When a two-dimensional crystal of YLuCl₆ is calculated with PBEsol, the lowest zone-center optical phonon frequency (negative if imaginary) is 54.40 cm-1.

We ran PBEsol on orthorhombic ordered AlP₀.₇₅As₀.₂₅ [Amm2] (remark: doubtful: it includes the strain energy of another functional's geometry) and found that its E_f is -0.53 eV atom⁻¹.

When tetragonal bismuth oxysulfide [I4/mmm] is calculated with PBEsol, the compression modulus is 93 GPa.

Experiment gives GaAs (zincblende, F-43m) a bulk modulus of 77 GPa. We ran PBE on hexagonal gallium arsenide [P6₃/mmc] and found that its compression modulus is 69 GPa.

When Cs2ClBr [P4/mmm] is calculated with r²SCAN (remark: without LO-TO splitting), the highest-frequency Γ mode without LO–TO splitting is 126 cm-1.

When cubic ordered Ga₀.₅Al₀.₅P [F-43m] is calculated with GFN1-xTB (tight binding), the energy relative to the R3m ordering is 0.022 meV atom⁻¹.

We ran PBEsol on hexagonal chromium diboride [P6₃/mmc] (at 8 GPa) and found that its DOS near EF (about ±0.4 eV) is 0.369 states/eV per atom.

When orthorhombic PdNiGe₂ [Pmc2₁] ((001)-plane biaxial strain: -4.5%, cell clamped out of plane) is calculated with r²SCAN, the average distance from each atom to its closest neighbor is 2.349 Å, the min. Ge–1NN distance is 2.323 Å and the longest center-to-vertex distance in the Ge coordination polyhedron is 2.784 Å.